First-principles data

formula, space group, system, method, remark, energy of formation [eV/atom]
copper zinc oxide CuZn3O4, #156, -, BLYP, doubtful: it includes the strain energy of another functional's geometry, -1.42
lead manganese cadmium oxide Pb2MnCdO4, #123, -, PBE, -, -1.07
Au3Ag2Cu2Al2, P3m1, -, PBE, doubtful: it includes the strain energy of another functional's geometry, -0.13
tin rhenium sulfide SnReS4, #187, -, PBE+D3(BJ), -, -0.26
NaGaP2S7, #5, -, PBEsol, doubtful: it includes the strain energy of another functional's geometry, -0.47
Ge2Au2Te5, #164, "P-3m1 site ordering, fraction of unlike pairs = 0%", PET-OMat-S (machine-learned potential), doubtful: it includes the strain energy of another functional's geometry, -0.06
InB7N8, #8, -, r2SCAN+D3(BJ), -, -0.98
BVCSi, #160, -, PBE+D3(BJ), -, -0.08
ordered CdSe0.5Te0.5, #166, -, PBE, doubtful: it includes the strain energy of another functional's geometry, -0.36
In4NI, #156, -, LDA, -, -0.01
strontium lutetium copper sulfide SrLuCuS3, #63, -, AM05, -, -1.73
magnesium tin zinc oxide MgSnZn2O4, #156, -, WC, doubtful: it includes the strain energy of another functional's geometry, -1.62
ordered In0.4Ga0.6N, #160, -, LDA, doubtful: it includes the strain energy of another functional's geometry, -0.48
ordered CrSe0.5Te0.5, #99, -, MACE-MPA-0 (machine-learned potential), doubtful: it includes the strain energy of another functional's geometry, -0.17
Cd2YNbO6, Cc, -, PBEsol, doubtful: it includes the strain energy of another functional's geometry, -2.23
titanium iron tin carbide Ti2Fe4SnC, #123, -, r²SCAN, doubtful: it includes the strain energy of another functional's geometry, 0.46